DFT results

| Crystal | Space group | Case | Theory | Remark | Result |
|---|---|---|---|---|---|
| Si-N bond-breaking reaction in wet etching of silicon nitride by aqueous HF plus H<sub>3</sub>O⁺ (cluster model Si(NHSiH<sub>3</sub>)<sub>2</sub>(NH<sub>2</sub>)-NHSiH<sub>3</sub>) | - | associative route in 1 M pre-associated etchant with 3 extra explicit solvent waters | ωB97M-V/C-PCM//B3LYP-D4 | this method missed its lab check; probably overstates the barrier, as another protonated group would leave first; ωB97M-V's Si-N barriers are far below those from measured etch rates | ΔG‡ at 25 °C (maximum rise in G from the reactants or any prior minimum) 31.1 kJ/mol; common logarithm of the transition-state theory (TST) rate per bond per second with 1 molar pre-associated etchant at 25 °C 7.4 |
| 4H-SiC | No. 186 | nitrogen-arsenic pair (N<sub>C</sub>–As<sub>Si</sub>), 4H host, defect with charge 0 and Cs point-group symmetry | PBEsol at r2SCAN's lattice | - | average distance between the defect N atom and 3 neighboring Si atoms 1.763 Å |
| contact between (111)-oriented fcc Cu and (110)-oriented CsCl-type OsSi | - | bottom layer first, 18 lower to 8 upper surface cells, strain at most 1.5%, close-packed rows parallel | r2SCAN + Landauer transport | this method missed its lab check on sharp joins of pure metals; an idealized interface | areal resistance 4.76 fΩ m²; R̄ (incident from bottom Cu) 85.8 %; average reflection probability of electrons arriving from the overlying OsSi 65.0 %; area-normalised Landauer conductance, G/A 0.1585 ×10¹⁵ S/m² |
| amorphous HfO2 with 6.7 OH per nm² | - | reaction O-[C3H9Si]* + Hf(NMe2)4 → O-Hf(NMe2)3* + [C3H9Si]NMe2 (Hf(NMe2)4 = tetrakis(dimethylamido)hafnium) at a full inhibitor layer of chlorotrimethylsilane (bound by SiMe3Cl + H* → SiC3H9* + HCl; 2.5 per nm²), 1.19 nm² cell | rev-vdW-DF2//r2SCAN+rVV10 | not checked against measurements; one patch of a glass that a learned potential made; other bonds change too | E(adsorbed products) − E(separated reactants) -0.09 eV; net reaction energy with reactants and products at infinite separation -0.08 eV |
| Mg adatom on a free-standing 1T-HfSe<sub>2</sub> monolayer containing a single top-layer Se vacancy | - | transition state for permeation through the layer | r2SCAN+rVV10 | - | height above the mid-plane of the sheet 0.16 Å; Bader charge of Mg 1.62 e; d<sub>min</sub>(Mg–Se) 2.44 Å; d<sub>min</sub>(Mg–Hf) 3.00 Å; sheet deformation energy 3.25 eV |
| a-SiO<sub>2</sub> (1 OH per 6 Si, Si<sub>36</sub>O<sub>75</sub>H<sub>6</sub> supercell) | - | reaction Si-O + NH3 → Si-NH2 + H-O of one molecule with one Si-O bond, one bond selected for low E<sub>TS</sub>, r = 1.64 Å, CN(attacked Si) = 4 O, CN(leaving O) = 2 Si, θ(Si–O–Si) = 120° | transition-state theory on r2SCAN+rVV10 | not checked against measurements; the glass is a bond-switching model; no tunnelling or back reaction | log10 of the pre-exponential factor in s⁻¹ at 900 °C, including the zero-point contribution 13.1 |
| bare NiAl(110) surface | - | C atom (bonded to 3 H and N; C-N 1.47 Å; one of 6 alike) of intact adsorbed Ti(NMe2)4, adsorption density 1.08 nm⁻² | r2SCAN on r2SCAN+rVV10 geometries | - | Bader charge on C in the ground state 0.29 e; Bader charge on C in the core-hole state, including the charge of the hole -0.79 e; Bader electron gain ΔN of the adsorbate in response to core ionization (overestimates the transferred charge) 0.54; initial-state C 1s CLS range over like atoms (max − min) 0.15 eV |
| insertion TiCl<sub>4</sub>(g) + SiCl<sub>2</sub>(g) → Ti(SiCl<sub>3</sub>)Cl<sub>3</sub>(g) | - | - | ωB97X-D3(BJ) | - | Ti–Cl bond distance (reacting bond, first reactant) 2.16 Å; Mayer bond index for the Ti-Cl bond that reacts in the first reactant 1.20; q<sub>Hirshfeld</sub>(Ti) in the first reactant 0.42 e |
| the reaction hfac* → CF2C(O)CHC(CF3)O* + F* on Ru(0001) | - | hfac: hexafluoroacetylacetonate | harmonic transition-state theory on RPBE//rev-vdW-DF2 | - | decadic logarithm of the forward rate coefficient in s⁻¹ at 200 °C 5.3; decadic logarithm of the forward rate coefficient in s⁻¹ at 300 °C 6.7; decadic logarithm of the forward rate coefficient in s⁻¹ at 400 °C 7.7; log10 of the backward rate constant in site⁻¹ s⁻¹ at 300 °C and unit coverages 1.4 |
| amorphous indium gallium zinc oxide with an atomic ratio of In:Ga:Zn = 2:1:1 | - | 36 In atoms, pristine structure from quench run 3 | r2SCAN with semicore states | such values missed their lab check, which had only other elements; a learned potential made the glass | avg. ¹¹⁵In QCC magnitude (C_Q, all sites) 219 MHz; average magnitude of C_Q(¹¹⁵In) for the 15 In atoms bonded to 5 O 229 MHz; average magnitude of C_Q(¹¹⁵In) for the 20 In atoms bonded to 6 O 207 MHz |
| reaction Al(N(CH3)2)2(Cp)* → Al(N(CH3)2)2* + (Cp)* on Al-terminated γ-TiAl(110) | - | - | optB88-vdW//rev-vdW-DF2 | the same calculation in rev-vdW-DF2 missed its lab check | transition-state energy relative to the adsorbed reactant 0.28 eV; energy of the activated complex relative to the reactant in the gas phase -2.39 eV |
| C at the Σ13 (510)[001] symmetric tilt grain boundary in fcc Cu | - | 1.02 solute atoms per nm² | RPBE | the same calculation in r2SCAN missed its lab check | most negative segregation energy among the sites, from the most stable site in bulk Cu (negative = attractive) -0.75 eV |
| Ba1 Ge1 | No. 63 | unit cell chosen so that c < a < b | r2SCAN + Boltzmann transport with electron-phonon scattering | this method missed its lab check | ρ<sub>ph</sub> along the a axis at 295 K 70.5 μΩ cm; electron-phonon resistivity at 295 K along [010] 333 μΩ cm; electron-phonon resistivity at 295 K along [001] 35.6 μΩ cm; resistivity due to phonon scattering at T = 295 K (1/σ<sub>avg</sub>, with σ averaged over directions) 66.2 μΩ cm; λ<sub>mfp</sub> at 295 K, from ρλ/ρ<sub>e</sub>-ph 9.85 nm |
| clean α-Al<sub>2</sub>O<sub>3</sub>(0001) | - | Cl atom (bonded to Ti, and to Al of the surface; Cl-Ti 2.66 Å, Cl-surface Al 2.21 Å; one of 2 alike) of intact adsorbed TiCl4, adsorption density 0.73 nm⁻² | r2SCAN ΔSCF on r2SCAN+rVV10 geometries | not checked against measurements; partly dissociated, with a bond stretched by over 18% | ΔE<sub>B</sub>(Cl 2p3/2) relative to Ti-bonded Cl in TiCl<sub>4</sub> gas -1.86 eV; initial-state term of ΔE<sub>B</sub>(Cl 2p3/2) relative to Cl attached to Ti in TiCl<sub>4</sub> gas -1.06 eV; final-state relaxation contribution to the Cl 2p3/2 chemical shift from chlorine bonded to titanium in the free TiCl<sub>4</sub> molecule -0.80 eV |
| bare W(110) | - | reaction [S]* + Hf(NMe2)4 → NMe2* + [S]Hf(NMe2)3* (Hf(NMe2)4 = tetrakis(dimethylamido)hafnium) at a full inhibitor layer of butanethiol (bound by BuSH → C4H9* + S* + ½ H2; 2.7 per nm²), 1.48 nm² cell | r2SCAN+rVV10 | not checked against measurements; from a constrained structure, not a true saddle | TS energy relative to separated reactants 0.29 eV; activation barrier relative to the adsorbed state 1.19 eV |
| a parallel bilayer of InSe in AbbA BccB stacking | - | at -2% biaxial strain, sites lettered from the bottom, anions in capitals | r2SCAN+rVV10 | not checked against measurements | valence band edge E<sub>v</sub> relative to the upper vacuum level (at fractional position 0.19 along the line from Γ to K) -6.073 eV; layer 1 contribution to the VBM (layers counted from the bottom) 50 %; layer 2 contribution to the VBM (layers counted from the bottom) 50 %; zone-center conduction-band minimum (CBM) measured from the upper-surface vacuum level -4.181 eV; CBM weight on layer 1 from the bottom 49 %; CBM weight on layer 2 from the bottom 51 % |